Simulation summary

At the PBEsol level, L12 Pt3Pb (cell parameters taken from Pt3Sn) shows an average nearest-neighbor distance of 2.833 Å and a mean bond length between the Pb site and its 12 nearest neighbours of 2.833 Å.
According to r²SCAN, the zirconium titanium platinum silicide Zr2TiPtSi4 (Pm) (+2% (100) biaxial strain, out-of-plane dimension fixed) has an average nearest-neighbor distance of 2.562 Å, a shortest Si–neighbor distance in the first coordination shell of 2.439 Å and a distance from silicon to the furthest atom in its first coordination sphere of 3.020 Å.
At the PBE level, the lanthanum zinc aluminum arsenide LaZn2AlAs (P4/nmm) (cell parameters taken from LaZn2InAs) shows an average nearest-neighbor distance of 2.755 Å and a mean bond length between the Al site and its 5 nearest neighbours of 2.648 Å.
According to PBE, GaAlNAs (P3m1) (under +4.5% shear between [0001] and [1-100]) has an average nearest-neighbor distance of 2.074 Å, a shortest As–neighbor distance in the first coordination shell of 2.363 Å and a distance from arsenic to the furthest atom in its first coordination sphere of 2.476 Å.
According to PBEsol, ordered Sn0.25Ge0.625Si0.125 (P3m1) (under +1.12% shear between [11-20] and [1-100]) has an average nearest-neighbor distance of 2.516 Å, a shortest Si–neighbor distance in the first coordination shell of 2.491 Å and a distance from silicon to the furthest atom in its first coordination sphere of 2.590 Å.
According to PBEsol, Hf2Zr3Pb intermetallic (P-6m2) (cell parameters taken from Hf2Zr3Ga) has an average nearest-neighbor distance of 3.046 Å and a mean bond length between the Pb site and its 12 nearest neighbours of 3.127 Å.
At the PBEsol level, Sn3SeTe2 (I4/mmm) (cell parameters taken from Pb3SeTe2) shows an average nearest-neighbor distance of 3.102 Å and a mean bond length between the Sn site and its 6 nearest neighbours of 3.170 Å.
At the r²SCAN level, an ultrathin sheet of palladium bromide PdBr2 shows an average nearest-neighbor distance of 2.638 Å, a thickness d from the bottommost to the topmost atom of 2.967 Å, a cell parameter a of 3.778 Å and a mean bond length between the Pd site and its 6 nearest neighbours of 2.638 Å.
At the PBE level, ordered Ge0.5Si0.5O2 (P2_1/c) (+2% [001] uniaxial strain, lateral dimensions fixed) shows an average nearest-neighbor distance of 1.806 Å, a shortest Si–neighbor distance in the first coordination shell of 1.767 Å and a distance from silicon to the furthest atom in its first coordination sphere of 1.888 Å.
At the PBE+D3(BJ) level, TiSSe (P3m1) (on the lattice of SnSSe) shows an average nearest-neighbor distance of 2.532 Å and a mean bond length between the Ti site and its 6 nearest neighbours of 2.561 Å.
According to PBE, ordered In0.5Al0.5Sb (R3m) (under +2.25% shear between [11-20] and [0001]) has an average nearest-neighbor distance of 2.736 Å, a shortest Al–neighbor distance in the first coordination shell of 2.692 Å and a distance from aluminum to the furthest atom in its first coordination sphere of 2.758 Å.
According to PBE, the titanium vanadium oxide Ti3VO8 (C2/m) (under +1.8% shear between [010] and [100]) has an average nearest-neighbor distance of 1.940 Å, a shortest V–neighbor distance in the first coordination shell of 1.916 Å and a distance from vanadium to the furthest atom in its first coordination sphere of 1.963 Å.
At the PBEsol level, the copper zirconium phosphide Cu2ZrP2 (P-3m1) (+2.4% [0001] uniaxial strain, lateral dimensions fixed) shows an average nearest-neighbor distance of 2.362 Å, a shortest Cu–neighbor distance in the first coordination shell of 2.282 Å and a distance from copper to the furthest atom in its first coordination sphere of 2.409 Å.
At the PBEsol level, an ultrathin sheet of CuMgAsBr shows an average nearest-neighbor distance of 2.461 Å, a thickness d from the bottommost to the topmost atom of 4.036 Å, a cell parameter a of 3.861 Å and a mean bond length between the Mg site and its 7 nearest neighbours of 2.794 Å.
According to PBEsol, ordered ZnGa0.5Al1.5O4 (Cm) (+3% [010] uniaxial strain, lateral dimensions fixed) has an average nearest-neighbor distance of 1.918 Å, a shortest Zn–neighbor distance in the first coordination shell of 1.963 Å and a distance from zinc to the furthest atom in its first coordination sphere of 1.971 Å.
At the PBE level, the indium gallium aluminum phosphide InGaAlP3 (P3m1) (under +1.5% shear between [0001] and [11-20]) shows an average nearest-neighbor distance of 2.406 Å, a shortest In–neighbor distance in the first coordination shell of 2.504 Å and a distance from indium to the furthest atom in its first coordination sphere of 2.578 Å.
According to r²SCAN, the silver zinc germanide Ag3Zn3Ge2 (Pmm2) (+2.4% (001) biaxial strain, out-of-plane dimension fixed) has an average nearest-neighbor distance of 2.806 Å, a shortest Zn–neighbor distance in the first coordination shell of 2.788 Å and a distance from zinc to the furthest atom in its first coordination sphere of 3.010 Å.
At the PBEsol level, MgSn3O4 (Pm) (on the lattice of MgZn3O4) shows an average nearest-neighbor distance of 2.000 Å and a mean bond length between the Sn site and its 4 nearest neighbours of 2.200 Å.
At the PBEsol level, the chromium rhenium sulfide CrReS6 (P4/m) (cell parameters taken from MoReS6) (remark: doubtful) shows an average nearest-neighbor distance of 2.212 Å and a mean bond length between the Cr site and its 6 nearest neighbours of 2.300 Å.
According to PBEsol, CdHgSe2 (R3m) (on the lattice of CdHgS2) has an average nearest-neighbor distance of 2.533 Å and a mean bond length between the Se site and its 4 nearest neighbours of 2.538 Å.
At the PBE level, the zirconium tantalum carbide ZrTaC2 (R-3m) (under +1.2% shear between [0001] and [1-100]) shows an average nearest-neighbor distance of 2.259 Å, a shortest Zr–neighbor distance in the first coordination shell of 2.317 Å and a distance from zirconium to the furthest atom in its first coordination sphere of 2.338 Å.
At the r²SCAN level, Ag3CuNi2Sn2 (Pm) (+2% uniaxial strain along [001], other dimensions held) shows an average nearest-neighbor distance of 2.680 Å, a shortest Cu–neighbor distance in the first coordination shell of 2.678 Å and a distance from copper to the furthest atom in its first coordination sphere of 2.941 Å.
According to PBEsol, the copper aluminum sulfide CuAlS2 (P6_3/mmc) (cell parameters taken from CuGaS2) has an average nearest-neighbor distance of 2.210 Å and a mean bond length between the Al site and its 6 nearest neighbours of 2.431 Å.
At the PBE level, the lead iron oxide PbFe2O4 (Cc) (under +0.75% shear between [010] and [001]) shows an average nearest-neighbor distance of 1.925 Å, a shortest O–neighbor distance in the first coordination shell of 1.843 Å and a distance from oxygen to the furthest atom in its first coordination sphere of 1.883 Å.
According to PBEsol, an ultrathin sheet of GeMoTe3 (remark: not the ground state) has an average nearest-neighbor distance of 2.601 Å, a thickness d from the bottommost to the topmost atom of 3.507 Å, a cell parameter a of 6.850 Å and a mean bond length between the Mo site and its 6 nearest neighbours of 2.786 Å.
According to PBEsol, PtTi (Pm-3m) (on the lattice of CoTi) has an average nearest-neighbor distance of 2.540 Å and a mean bond length between the Pt site and its 8 nearest neighbours of 2.540 Å.
According to PBEsol, ordered SrHf0.5Ti0.5O3 (Pmm2) (under +1.5% shear between [010] and [100]) has an average nearest-neighbor distance of 2.087 Å, a shortest O–neighbor distance in the first coordination shell of 1.838 Å and a distance from oxygen to the furthest atom in its first coordination sphere of 2.064 Å.
According to PBEsol, the sodium silver antimonide NaAg4Sb2 (R-3m) (+3% [1-100] uniaxial strain, lateral dimensions fixed) has an average nearest-neighbor distance of 2.877 Å, a shortest Ag–neighbor distance in the first coordination shell of 2.792 Å and a distance from silver to the furthest atom in its first coordination sphere of 3.506 Å.
According to PBE, an ultrathin sheet of Bi2Sb4Se3Te6 (biaxially strained in plane by +1%) has an average nearest-neighbor distance of 3.013 Å, a thickness d from the bottommost to the topmost atom of 7.163 Å, a shortest Se–neighbor distance in the first coordination shell of 3.052 Å and a distance from selenium to the furthest atom in its first coordination sphere of 3.103 Å.
At the PBEsol level, Ag2NiSn intermetallic (Pmn2_1) (-2.4% (010) biaxial strain, out-of-plane dimension fixed) shows an average nearest-neighbor distance of 2.708 Å, a shortest Ag–neighbor distance in the first coordination shell of 2.712 Å and a distance from silver to the furthest atom in its first coordination sphere of 2.903 Å.
At the PBEsol level, the lithium carbide LiC (P-6m2) (remark: doubtful) shows an average nearest-neighbor distance of 2.153 Å, a c-axis length of 3.405 Å and a shortest Li nearest-neighbor distance of 2.153 Å.
At the PBEsol level, ordered PtSi0.25Ge0.75 (Pm) (+1% (010) biaxial strain, out-of-plane dimension fixed) shows an average nearest-neighbor distance of 2.473 Å, a shortest Si–neighbor distance in the first coordination shell of 2.405 Å and a distance from silicon to the furthest atom in its first coordination sphere of 2.635 Å.